Computed values

Crystal & System & Theory & Remark & Result \\
\hline
hafnon (HfO$_4$Si) & complex of a vacancy on the O sublattice and a Ti dopant on a Hf site (VO–TiHf), lowest-energy structure taken separately for each charge & DD-r²SCAN & its two charges lie on unlike sites or axes; not checked against measurements & (2+/+) charge transition level above the VBM 3.47 eV; ∂(ε(+2/+1) − E$_{VBM}$)/∂P 19 meV/GPa; rate of change with pressure of E$_C$ − E$_T$ for the (+2/+1) level 5 meV/GPa \\
a-In-Zn-O (cation ratio In:Zn = 2:1) & O atom (bonded to 3 In and 1 Zn; 3.18 Å from the defect) at two interstitial H from a split H2 (charge 0; as one H on metal and a hydroxyl; the metals nearest to either H are Zn at 1.6 Å, Zn at 2.4 Å, In at 2.5 Å, Zn at 2.6 Å and In at 2.7 Å) & LAK on r²SCAN geometries & such values missed their lab check; a learned potential made the glass & ¹⁷O C_Q 2.64 MHz \\
In-Ga-Zn oxide (amorphous, 1:4:1 metal atomic ratio) & Zn atom (neighbours O at 1.91, 2.18, 2.34 and 2.38 Å; H at 1.72 Å; nearest metal Ga at 2.97 Å; 1.72 Å from the defect) at an O vacancy holding one H (charge -1; as H on metal; the missing O was bonded to 1 In, 1 Ga and 1 Zn; nearest metals Zn at 2.2 Å, Ga at 2.2 Å, In at 2.5 Å, Ga at 2.8 Å and Zn at 3.1 Å) & HSE06 ΔSCF on r²SCAN geometries & not checked against measurements; a learned potential made the glass; it may ionize in a larger cell; metals trap two of the electrons, and in HSE06 such forms are almost never as stable as charge +1; without the cell's charged background, about 0.2 eV higher per unit of positive charge & XPS chemical shift ΔE$_b$ of the Zn 2p level relative to its mean in the defect-free film 0.49 eV \\
MgO (magnesium oxide) & Fe dopant on a Mg site (FeMg), charge -1, spin 3/2, about D2h symmetry, nucleus: Mg with 6 O at 2.00 to 2.11 Å, 4.22 Å from the atom with the most spin, mean of 4 alike & DD-PBE0 on HSE06 geometries & - & C$_Q$(²⁵Mg) -5.29 MHz; Voronoi atomic spin population ρ 0.003 electrons \\
atomic Au on a single HfSe$_2$ sheet (1T polytype, isolated adatom) & - & r²SCAN+rVV10 & may depend on the cell and k-mesh & distance to the closest Se atom at the transition state for the easiest surface hop 2.39 Å; adatom height at the transition state of the easiest hop, relative to the clean surface's outermost atom 0.77 Å; net Bader charge at the saddle point of the lowest-energy hopping path -0.06 e; magnitude of the adatom's Hirshfeld spin moment at the transition state of the lowest-barrier hop 0.00 μ_B \\
Zn at the coincidence-lattice interface between Ir(111) and Si-terminated 3C-SiC(111) & substitution at the most open Ir site, coverage one solute per 0.77 nm², 4 and 3 surface cells matched, relative rotation 30°, SiC strained 1.9% and 1.9% & r2SCAN & not checked against measurements; an idealized interface, with no sites tried inside the SiC & ΔE$_{seg}$ (bulk Ir substitutional reference, negative = exothermic segregation) -0.50 eV \\
[Ru(C$_{10}$H$_{13}$N$_2$O$_8$)(H$_2$O)] in water & octahedral, doublet, ligand bound by 2 amine N and 3 carboxyl O, protonated at carboxyl O; ligand, in any protonation state: ethylenediaminetetraacetate & ωB97M-V/SMD//B3LYP-D4 with 12 explicit outer waters & - & net IAO charge on the outer-sphere waters -0.10 e \\
pre-reaction complex of the gas-phase ligand exchange VCl₄ + AlH(CH₃)₂ → VHCl₃ + Al(CH₃)₂Cl & calculated as a doublet & ωB97X-D3(BJ) & - & S − ΣS(free reactants) at 298 K, 1 bar -149.5 J/(mol K); Hirshfeld charge of the first reactant fragment 0.22 e; net spin population on the first reactant fragment 1.00 \\